With r2SCAN+rVV10, we obtain for a-Ti$_{0.56}$Si$_{0.21}$Zr$_{0.17}$Ge$_{0.06}$O$_2$ (remark: a learned potential made the glass) a material density of 3.845 g/cc, a Young's modulus of 98.618 GPa, a mean coordination of the cations of 5.254, an average bond length of 1.921 Å and an energy of formation from the elements of -3.169 eV per atom.
Calculations on amorphous Fe44Co37Nb12Si7 with DFT-r2SCAN (remark: a learned potential made the glass; some cells are partly ordered) yield a material density of 8.03 g/cc.
With r2SCAN+rVV10, we obtain for a-Ge$_{0.15}$As$_{0.29}$Te$_{0.1}$S$_{0.46}$ (remark: a learned potential made the glass) a material density of 3.54 g/cc.
Calculations on a-Al$_{0.72}$Ti$_{0.19}$Mg$_{0.09}$O$_{1.55}$ with r2SCAN+rVV10 (remark: a learned potential made the glass) yield a material density of 3.306 g/cc, a Young's modulus of 141.638 GPa, a mean coordination of the cations of 4.824, an average bond length of 1.857 Å and an energy of formation from the elements of -3.221 eV per atom.
Calculations on Ni$_{0.61}$Si$_{0.39}$ amorphous alloy with DFT-r2SCAN (remark: a learned potential made the glass) yield a material density of 6.90 g/cc.
With DFT-r2SCAN, we obtain for Co$_{0.78}$B$_{0.09}$P$_{0.13}$ amorphous alloy (remark: a learned potential made the glass) a material density of 8.115 g/cc, a mean coordination number ⟨r⟩ of 11.88, an average bond length of 2.441 Å and an energy of formation from the elements of -0.044 eV per atom.
Calculations on a-Ge–Te–Se (40 at.% Ge, 20 at.% Te and 40 at.% Se) with r2SCAN+rVV10 (remark: a learned potential made the glass) yield a material density of 4.816 g/cc, a Young's modulus of 22.949 GPa, a mean coordination number ⟨r⟩ of 2.780, an average bond length of 2.505 Å and an energy of formation from the elements of -0.099 eV per atom.
Calculations on 58SnO2·27ZnO·15WO3 glass with r2SCAN+rVV10 (remark: a learned potential made the glass) yield a material density of 6.476 g/cc, a Young's modulus of 103.530 GPa, a mean coordination of the cations of 5.449, an average bond length of 2.019 Å and an energy of formation from the elements of -1.812 eV per atom.
With r2SCAN+rVV10, we obtain for a-Si$_{0.77}$Al$_{0.13}$La$_{0.1}$O$_{1.885}$ (remark: a learned potential made the glass; the cells have voids) a material density of 2.81 g/cc.
With r2SCAN+rVV10, we obtain for a-Sn$_{0.71}$Ga$_{0.16}$Zn$_{0.13}$O$_{1.79}$ (remark: a learned potential made the glass) a material density of 6.24 g/cc.
Calculations on a-Hf$_{0.6}$La$_{0.21}$Si$_{0.1}$Zr$_{0.09}$O$_{1.895}$ with r2SCAN+rVV10 (remark: a learned potential made the glass) yield a material density of 7.626 g/cc, a Young's modulus of 123.569 GPa, a mean coordination of the cations of 6.272, an average bond length of 2.174 Å and an energy of formation from the elements of -3.670 eV per atom.
Calculations on a-Ga$_{0.14}$Ge$_{0.27}$Si$_{0.13}$Te$_{0.46}$ with r2SCAN+rVV10 (remark: a learned potential made the glass) yield a material density of 5.04 g/cc.
Calculations on a-Sn$_{0.65}$Zn$_{0.35}$O$_{1.65}$ with r2SCAN+rVV10 (remark: a learned potential made the glass) yield a material density of 6.379 g/cc, a Young's modulus of 118.647 GPa, a mean coordination of the cations of 5.408, an average bond length of 2.048 Å and an energy of formation from the elements of -1.706 eV per atom.
Calculations on a-AlYSrO$_x$N$_y$ (Al:Y:Sr = 54:32:14, O:N = 88:12) with r2SCAN+rVV10 (remark: a learned potential made the glass) yield a material density of 4.06 g/cc.
Calculations on a-SiBO$_x$N$_y$ (Si:B = 73:27, O:N = 52:48) with r2SCAN+rVV10 (remark: a learned potential made the glass) yield a material density of 2.438 g/cc, a Young's modulus of 119.172 GPa, a mean coordination of the cations of 3.697, an average bond length of 1.631 Å and an energy of formation from the elements of -1.858 eV per atom.
With r2SCAN+rVV10, we obtain for a-Ge$_{0.09}$Si$_{0.29}$As$_{0.27}$Se$_{0.35}$ (remark: a learned potential made the glass) a material density of 3.83 g/cc.
With r2SCAN+rVV10, we obtain for a-Ti$_{0.51}$Te$_{0.49}$O$_2$ (remark: a learned potential made the glass) a material density of 4.78 g/cc.
With a learned potential, we obtain for a-Ge$_{0.19}$As$_{0.3}$Se$_{0.148}$S$_{0.362}$ a mass density ρ$_m$ of 3.469 g/cc, an atom density of 35.072 atoms/nm³ and an average coordination of 2.686.
Calculations on Co$_{0.66}$Fe$_{0.07}$B$_{0.27}$ amorphous alloy with DFT-r2SCAN (remark: a learned potential made the glass) yield a material density of 8.103 g/cc, a mean coordination number ⟨r⟩ of 12.005, an average bond length of 2.370 Å and an energy of formation from the elements of -0.009 eV per atom.
Calculations on Mo$_{0.71}$Zr$_{0.29}$ amorphous alloy with DFT-r2SCAN (remark: a learned potential made the glass) yield a material density of 8.720 g/cc, a mean coordination number ⟨r⟩ of 12.85, an average bond length of 2.987 Å and an energy of formation from the elements of 0.214 eV per atom.
With r2SCAN+rVV10, we obtain for amorphous Hf55Al45 oxide (remark: a learned potential made the glass) a material density of 7.24 g/cc.
Calculations on a-Al$_{0.51}$B$_{0.49}$O$_{1.5}$ with r2SCAN+rVV10 (remark: a learned potential made the glass) yield a material density of 2.520 g/cc, a Young's modulus of 78.902 GPa, a mean coordination of the cations of 3.825, an average bond length of 1.637 Å and an energy of formation from the elements of -2.862 eV per atom.
With a learned potential, we obtain for a-Si$_{0.65}$Al$_{0.3}$Sr$_{0.05}$O$_{1.8}$ a mass density ρ$_m$ of 2.455 g/cc, an atom density of 69.540 atoms/nm³ and an average cation CN of 4.199.
With DFT-r2SCAN, we obtain for Fe$_{0.66}$Co$_{0.11}$Mo$_{0.1}$B$_{0.13}$ amorphous alloy (remark: a learned potential made the glass) a material density of 7.92 g/cc.